When a neutral Cu-on-Rh antisite in RhCu (space group P4/nmm) (32-atom cell) is calculated with r2SCAN, the average DOS within approximately ±0.4 eV of the Fermi level is 0.934 states/eV per atom. We ran r²SCAN+SOC on Ca4LaY3Te7S (space group P1) (dopants close together) and found that its average DOS within approximately ±0.4 eV of the Fermi level is 0.411 states/eV per atom. When ordered Si0.25Ge0.75S (space group Cm) is calculated with PBEsol+D3(BJ), the average DOS within approximately ±0.4 eV of the Fermi level is 0.056 states/eV per atom. We ran r2SCAN on Sc2ZrGaN (space group P4/mmm) and found that its average DOS within approximately ±0.4 eV of the Fermi level is 0.490 states/eV per atom. When neutral Si on the Ni site in SrNi2Si2N (space group I4/mmm) (30-atom supercell) is calculated with r2SCAN, the average DOS within approximately ±0.4 eV of the Fermi level is 0.331 states/eV per atom. We ran HSE06 on a Ge-on-Al substitution (site 2 of 7) in Ni4Cu3Al7 (space group Amm2) (7.14% Ge doping) and found that its average DOS within approximately ±0.4 eV of the Fermi level is 0.202 states/eV per atom. When a Fe-on-Pt substitution (site 3 of 3) in TiVPt3Si5 (space group P3m1) (1/9 substitution) is calculated with r2SCAN, the average DOS within approximately ±0.4 eV of the Fermi level is 0.468 states/eV per atom. When O substituting for N (site 2 of 3) in ScHf5N5 (space group P-1) (1 in 15) is calculated with PBEsol, the average DOS within approximately ±0.4 eV of the Fermi level is 0.330 states/eV per atom. We ran r²SCAN-L on a neutral missing Y atom in Mg5Y (space group R32) (24-atom supercell) and found that its average DOS within approximately ±0.4 eV of the Fermi level is 0.605 states/eV per atom. When ScNi2Ge2 (space group I4/mmm) is calculated with PBEsol, the average DOS within approximately ±0.4 eV of the Fermi level is 0.717 states/eV per atom. When a neutral missing Pt atom (next to 6 Au and 6 Pt) in Pt5Au4 (space group I4/mmm) (27-atom supercell) is calculated with MVS, the average DOS within approximately ±0.4 eV of the Fermi level is 0.724 states/eV per atom. We ran r²SCAN-L on TiMo3Se6Te2 (space group Imm2) and found that its average DOS within approximately ±0.4 eV of the Fermi level is 0.476 states/eV per atom. We ran PBEsol on a Sc-on-Ti substitution in Ti2Nb3Ge3 (space group P6_3/mcm) (1/8 substitution) (remark: doubtful: the cells may differ in a second way, such as a distortion that only some of them made, so their differences needn't come from the stated change) and found that its average DOS within approximately ±0.4 eV of the Fermi level is 0.854 states/eV per atom. When AuInSn (space group Cm) is calculated with r2SCAN, the average DOS within approximately ±0.4 eV of the Fermi level is 0.348 states/eV per atom. We ran PBEsol on a neutral missing Cu atom in CuIn2Sn2 (space group C2/c) (30-atom supercell) and found that its average DOS within approximately ±0.4 eV of the Fermi level is 0.441 states/eV per atom. We ran HSE06 on NiAs-type aluminum monophosphide (space group P6_3/mmc) and found that its average DOS within approximately ±0.4 eV of the Fermi level is 0.099 states/eV per atom. When a neutral missing Nb atom (next to 4 Mn and 10 Nb) in Nb5Mn (space group P4/mmm) (24-atom supercell) is calculated with HSE06, the average DOS within approximately ±0.4 eV of the Fermi level is 0.855 states/eV per atom. When ordered W1.5Mo1.5Pt (space group P-4m2) is calculated with SCAN, the average DOS within approximately ±0.4 eV of the Fermi level is 0.732 states/eV per atom. When As substituting for Mn in Heusler Co2MnGa (space group Fm-3m) (12.5% As) is calculated with SCAN+rVV10, the average DOS within approximately ±0.4 eV of the Fermi level is 0.652 states/eV per atom, the degree of spin polarisation around EF is 18.26 %, the net spin magnetic moment per cell is 33.69 μ_B and the largest atomic spin magnetic moment is 3.124 μ_B. When Hg substituting for Ga (8-fold site) in Zr5Ga4 (space group P63/mcm) (1 in 16) is calculated with r2SCAN, the average DOS within approximately ±0.4 eV of the Fermi level is 0.838 states/eV per atom. We ran HISS on a neutral missing Sn atom (site 1 of 6) in ordered Sn0.375Si0.125Ge0.5 (space group Cm) (48-atom supercell) (remark: doubtful: a label or description may not fit the structure that was computed) and found that its average DOS within approximately ±0.4 eV of the Fermi level is 0.099 states/eV per atom. We ran HSE06 on a Sn-on-Bi substitution in Sc4ZrNi2Bi (space group Fmmm) (1/4 substitution) and found that its average DOS within approximately ±0.4 eV of the Fermi level is 0.650 states/eV per atom. When a Bi-on-Ca substitution in CaCuSb (space group P6_3/mmc) (1/8 substitution) is calculated with HISS, the average DOS within approximately ±0.4 eV of the Fermi level is 0.178 states/eV per atom. We ran HSEsol on neutral Ca on the La site in CaLaSe2 (space group P4/mmm) (32-atom supercell) and found that its average DOS within approximately ±0.4 eV of the Fermi level is 0.258 states/eV per atom. We ran HSE06 on a neutral B interstitial defect in VW (space group Pm-3m) (32-atom supercell) and found that its average DOS within approximately ±0.4 eV of the Fermi level is 0.661 states/eV per atom. When an As-on-N substitution (next to 6 Ta) in Ta2MoN3 (space group P-6m2) (1/12 substitution) is calculated with r²SCAN+rVV10+SOC, the average DOS within approximately ±0.4 eV of the Fermi level is 0.318 states/eV per atom. We ran PBEsol on a Mg-on-Mn substitution in CuMnAs (space group P4/nmm) (1/8 substitution) and found that its average DOS within approximately ±0.4 eV of the Fermi level is 0.451 states/eV per atom, its degree of spin polarisation around EF is -12.12 %, its net spin magnetic moment per cell is 4.15 μ_B and its largest atomic spin magnetic moment is 3.203 μ_B. When a neutral Au-on-Sn antisite in Zr6AuSn2 (space group P31m) (27-atom cell) is calculated with SCAN+rVV10, the average DOS within approximately ±0.4 eV of the Fermi level is 1.056 states/eV per atom. When Pd13Tl9 (space group P-3m1) is calculated with HSE06, the average DOS within approximately ±0.4 eV of the Fermi level is 0.279 states/eV per atom. We ran optB88-vdW on a Ta-on-Sc substitution in Heusler ScNi2In (1/8 substitution) and found that its average DOS within approximately ±0.4 eV of the Fermi level is 0.672 states/eV per atom. When a Pb-on-W substitution in tungsten digermanide (WGe2) (space group I4/mmm) (20% Pb doping) is calculated with LDA, the average DOS within approximately ±0.4 eV of the Fermi level is 0.380 states/eV per atom. We ran HSE06 on neutral Rh on the Zr site in MgZrRhNi (space group F-43m) (32-atom supercell) and found that its average DOS within approximately ±0.4 eV of the Fermi level is 0.489 states/eV per atom.